Calculated properties

a-InGaZnO (In:Ga:Zn = 1:1:4), O atom (bonded to 1 Ga and 2 Zn; 3.08 Å from the defect) at interstitial H (charge +1; as a hydroxyl; nearest metals Zn at 2.4 Å, Zn at 2.5 Å, Zn at 2.5 Å, Zn at 2.7 Å and In at 3.2 Å) / HSE06 on r2SCAN geometries (remark: such values missed their lab check; a learned potential made the glass) / ¹⁷O quadrupole coupling constant (C_Q): 4.25 MHz
amorphous In-Ga-Zn oxide (In:Ga:Zn = 1:2:1), Ga atom (bonded to 5 O; 3.87 Å from the defect) at an O vacancy holding two H (charge 0; as two H on metals; the missing O was bonded to 2 Ga and 1 Zn; nearest metals Ga at 1.7 Å, Zn at 2.6 Å, Ga at 2.6 Å, Ga at 3.1 Å and Ga at 3.1 Å) / LAK on r2SCAN geometries (remark: such values missed their lab check; a learned potential made the glass; includes a lasting rearrangement of the glass) / quadrupole interaction constant C_Q of the ⁷¹Ga nucleus: 14.4 MHz
shorted thin-film capacitor of wurtzite-structured Al0.67Sc0.33N(0001) with Ti-terminated TiN(111) as top and bottom electrodes, N = 8 cation planes, zigzag-chain ordered alloy, rock-salt TiN electrodes strained to the film, abrupt, single domain, W monolayer in place of the first-plane electrode metal at the top interface, polarization pointing toward the bottom interface / LDA on r2SCAN+rVV10 geometries (remark: not checked against measurements; the electrode is strained by up to 5.6%; an electrode reconstructed) / ΔSBH_n (top interface, relative to unmodified): -0.02 eV
α-cristobalite SiO2(101) surface with 4.9 single silanol groups/nm², reaction O-SnMe(NMe2)2* + NH3 → O-SnMe(NH2)(NMe2)* + HNMe2 (co-reactant's ligand exchange; following O-H* + SnMe(NMe2)3 → O-SnMe(NMe2)2* + HNMe2; the grafted Sn is bonded to one O of the surface), periodic cell with a 1.63 nm² cross section / RPBE//r2SCAN+rVV10 (remark: not checked against measurements) / E(pre-reaction complex) − E(surface) − E(gas-phase reactant): -0.36 eV / ΔE_rxn (separated reactants → separated products): -0.29 eV / reaction energy ΔE at the best site sampled, with reactants and products at infinite separation: -0.33 eV / ΔE (separated reactants → adsorbed products, before desorption): -0.11 eV / E_des of the gas-phase product: -0.18 eV
glassy GeS2, reaction S-S + H2O → S-OH + H-S of one molecule with one S-S bond, at one typical 2.02 Å bond, attacked S bonded to 1 S and 1 Ge, leaving S bonded to 1 S and 1 Ge at 105° to the bond / r2SCAN+rVV10 (remark: a learned potential made the glass; the highest of 2 saddles) / ZPE of the transition state minus that of the free gas and the empty glass: -0.05 eV
InAl3P4 (P-43m), lithium-on-indium substitution (Li_In), alloy with ordered site occupancies, growth conditions best suited to forming the defect, μ_Li − μ_Li(elemental) = -1.19 eV, μ_In − μ_In(elemental) = -0.64 eV / r2SCAN with HSE06 band edges + a polaron self-interaction correction (remark: not checked against measurements) / formation energy at the VBM for charge state -1: 3.19 eV
hydroxylated anatase TiO2(001) surface (4.7 terminal OH/nm²), Hf atom (bonded to 3 N and 5 C) of intact adsorbed HfCp(NMe2)3, adsorbed at a surface density of 0.78 × 10¹⁴ per cm² / PBEsol ΔSCF on r2SCAN+rVV10 geometries (remark: not checked against measurements; the real surface's full reconstruction is left out; at best metastable, as a reacted form is lower; less sure for a transition metal in a compound) / Hf 4f7/2 core-electron binding energy shift (ΔCEBE) from Hf attached to 3 N and 5 C in gaseous (C5H5)Hf[N(CH3)2]3: 0.65 eV
a-InGaZnO (In:Ga:Zn = 2:1:2), O atom (bonded to 2 In and 1 Zn; 2.92 Å from the defect) at interstitial H (charge -1; as a hydroxyl; nearest metals Zn at 2.4 Å, In at 2.5 Å, Zn at 2.6 Å, Zn at 3.0 Å and In at 3.0 Å) / r2SCAN (remark: not checked against measurements; a learned potential made the glass; it may ionize in a larger cell; metals trap two of the electrons, and in HSE06 such forms are almost never as stable as charge +1; includes a lasting rearrangement of the glass; without the cell's charged background, about 0.2 eV higher per unit of positive charge; with the core hole its sign may differ) / initial-state O 1s core-level binding energy shift relative to the O average in the defect-free film: -0.78 eV / O 1s binding energy shift in the initial-state approximation, relative to the same atom without the defect: -0.14 eV
amorphous ternary oxide containing indium and gallium in a mole ratio of 1 to 5, O atom (of those within 4 Å) whose 1s level changes most at an O vacancy (charge +2) / HSE06 on r2SCAN geometries (remark: such values missed their lab check; a learned potential made the glass; some sites aren't minima in HSE06; most sites include a lasting rearrangement of the glass) / ¹⁷O NMR quadrupolar coupling magnitude abs(C_Q), averaged over 38 sites: 5.42 MHz / min abs(C_Q) of ¹⁷O over 38 sites: 2.50 MHz / highest absolute value of C_Q(¹⁷O) across 38 sites: 7.73 MHz / 1σ variation over 38 sites in the unsigned ¹⁷O NMR quadrupolar coupling C_Q: 1.29 MHz / ⟨abs(C_Q)⟩ of ¹⁷O over 4 sites bonded to 2 Ga: 5.46 MHz / ⟨abs(C_Q)⟩ of ¹⁷O over 20 sites bonded to 3 Ga: 5.73 MHz
baddeleyite (zirconia), strontium-on-zirconium substitution adjacent to a silicon-on-zirconium substitution (Sr_Zr–Si_Zr), charge -2, atom: O with 1 Si at 1.61 Å, 1 Zr at 2.22 Å and 1 Sr at 2.43 Å, 1.6 Å from the defect / r2SCAN ΔSCF (remark: such values missed their lab check) / ΔEB(O 1s) relative to the same site in the perfect lattice: 0.12 eV / O 1s core-level shift with respect to the site-averaged pristine bulk value: -0.10 eV / O 1s initial-state CLS vs. the equivalent site in defect-free bulk: -0.48 eV / screening contribution to the O 1s binding-energy shift with respect to the corresponding site in the pristine crystal: 0.60 eV
Si2Cl6 adsorbed on Si-terminated TaSi2(10-12) precovered with 11.8 Si per nm², 1.53 nm² cell / r2SCAN+rVV10//rev-vdW-DF2 (remark: the same calculation in rev-vdW-DF2 missed its lab check on clean surfaces) / adsorbate binding energy (negative = attractive): -0.67 eV / ΔΔE_ads vs. clean surface (positive = weaker binding): -0.12 eV
CH3OH* → CH3O* + H* on Ru(10-15) with 2.4 Me-amd per nm², 1.69 nm² cell, Me-amd: N,N'-dimethylacetamidinate / r2SCAN+rVV10//rev-vdW-DF2 (remark: the same calculation in rev-vdW-DF2 missed its lab check on clean surfaces' barriers; the clean surface's cell may differ in width) / change in apparent activation energy relative to the clean surface, both measured from the gas phase: 0.56 eV
YF3(010) carrying one additional YF3 formula unit, added Y atom (originally bonded to 6 F) carrying 1 hfac (the surface has 1 F fewer), lateral cell area of 1.66 nm² / r2SCAN+rVV10 / Bader charge of the Y atom: 2.37 e / summed ligand Bader charge: -0.79 e / outward relaxation of the Y atom: -0.07 Å / d_min(Y–surface): 2.10 Å / Nb(Y–surface), remaining: 5
tungsten (Im-3m), manganese replacing tungsten at the 71-degree mixed (1/2)⟨111⟩ dislocation, dislocation with b = 1/2⟨111⟩ lying along ⟨111⟩ in the (110) slip plane, defect–image distance 8.2 Å along the line / PBEsol / dNN(Mn) in the bulk: 2.71 Å / Löwdin atomic charge on Mn (bulk): 0.44 e / local magnetic moment of Mn in the bulk host (Hirshfeld partitioning): 1.80 μ_B
wurtzite AlN with Mg on 16.7% of the cation sites and Hf on 16.7% of the cation sites, (0001) film at -2% biaxial strain, one quasi-random Al32Mg8Hf8N48 cell, uniform polarization reversal through the layered hexagonal structure / r2SCAN+rVV10 (remark: this method missed its lab check; real films switch at far lower fields) / Ec,int from the path's maximum slope, forward direction: 32.9 MV/cm / homogeneous-switching coercive field from the path's steepest slope, backward: 32.4 MV/cm
polar orthorhombic (Pca21) Hf0.5Zr0.5O2 with Ba on 6.25% of the cation sites and compensating vacancies on 3.12% of the O sites, clamped to the polar phase's (111) plane at 0% biaxial strain, in its own lowest orientation, one quasi-random Hf15Zr15Ba2O62 cell / r2SCAN+rVV10 / effective CN of O: 3.2 / mean bond length around O: 2.132 Å
fluorinated (111) surface of cubic bixbyite Y2O3, 3.1 F atoms/nm², reaction YI2* + F* → Y vacancy + YFI2(g) at a top Y atom (originally bonded to 3 O and 3 F), lateral cell area of 1.94 nm² / RPBE//r2SCAN+rVV10 (remark: not checked against measurements; a state may be metastable) / desorption energy of the etching product: 5.41 eV
a-InGaZnO (In:Ga:Zn = 2:3:1), O atom (bonded to 2 In and 1 Ga; 2.80 Å from the defect) at an O vacancy holding one H (charge +1; as H on metal; the missing O was bonded to 1 In, 1 Ga and 2 Zn; nearest metals Zn at 1.9 Å, Zn at 2.0 Å, Ga at 2.1 Å, In at 2.4 Å and In at 3.3 Å) / r2SCAN (remark: not checked against measurements; a learned potential made the glass; without the cell's charged background, about 0.2 eV higher per unit of positive charge; with the core hole its sign may differ) / initial-state O 1s core-level binding energy shift relative to the O average in the defect-free film: -0.22 eV / O 1s binding energy shift in the initial-state approximation, relative to the same atom without the defect: 0.16 eV
amorphous ternary oxide containing gallium and zinc in a mole ratio of 2 to 1, O atom (bonded to 3 Ga at 1.81 to 1.92 Å), melt-quench model no. 8, without defects / LAK on r2SCAN geometries (remark: such values missed their lab check; a learned potential made the glass) / ¹⁷O quadrupole coupling constant (C_Q): 5.59 MHz
4H-silicon carbide (P63mc), vanadium-on-silicon substitution adjacent to a silicon antisite on the carbon site, 4H polytype, charge 0, spin 1/2, on the quasi-cubic site of C and the quasi-cubic site of Si, about C1 symmetry, nucleus: Si with 4 C at 1.86 to 1.94 Å, 2.68 Å from the atom with the most spin / DD-PBE0 on HSE06 geometries (remark: the isotropic part lacks core polarization) / A_iso(²⁹Si): -26.5 MHz / ²⁹Si anisotropic hyperfine parameter b (with A∥ = a + 2b): -0.94 MHz
formation of cyclo[CH2CH2CH2CHCHCH]* and H* from cyclo[CH2CH2CH2CH2CHCH]* on the Ti5Si3(0001) facet with Si/Ti termination / harmonic transition-state theory on optB88-vdW//rev-vdW-DF2 (remark: the same calculation in rev-vdW-DF2 missed its lab check on barriers; the program warned about an electronic state) / decadic logarithm of the forward rate coefficient in s⁻¹ at 200 °C: 8.1 / decadic logarithm of the forward rate coefficient in s⁻¹ at 300 °C: 9.0 / decadic logarithm of the forward rate coefficient in s⁻¹ at 400 °C: 9.7 / log10 kb (s⁻¹ per site, unit coverages) at 300 °C: -0.7 / log10 of the probability of reaction per surface impingement from the gas at 300 °C: 0.0
InAs (F-43m), under a constant hydrostatic pressure of 4 GPa, in tension along [111], other stresses relaxed, stress and strain counted from the hydrostatic state / r2SCAN / true stress at 1% elongation: 1.03 GPa / true stress at 2.5% elongation: 2.56 GPa / true stress at 5% elongation: 5.12 GPa / true stress at 7.5% elongation: 7.59 GPa / true stress at 10% elongation: 9.90 GPa / true stress at 12.5% elongation: 11.9 GPa
C on O's site with added H near the interface of amorphous Al2O3 on amorphous InGaZn4O7, 6.6 Å into the amorphous InGaZn4O7 from interface 1 / TASK (remark: one site in one model; a metastable level in HSE06; the passivant doesn't stay bonded at the defect; includes a wider rearrangement of the stack; the same calculation in HSE06 missed its lab check) / thermodynamic transition level ε(+1/0) relative to the valence band maximum of amorphous InGaZn4O7: 1.19 eV
MgZnO2:Al (space group Pmc2₁) with Al substituting 6.25% of Mg, [Al_Mg] = 1.3×10²¹ cm⁻³, ordered alloy phase, periodic dopants in the neutral charge state, undoped r2SCAN lattice vectors, spin-orbit effects omitted / HSE06 on r2SCAN geometries (remark: this method missed its lab check) / theoretical Δ(EC − EV) of the pristine host with the same density n of jellium-compensated electrons: -0.164 eV / increase in the optical gap ΔEg,opt (undoped host, equal electron density in jellium): 0.994 eV / optical effective mass m*_opt of the dopant-free host with as many extra electrons and a uniform neutralizing background: 0.473 m₀ / unscreened plasma frequency of the undoped host with the same number of electrons in a jellium background: 1.96 eV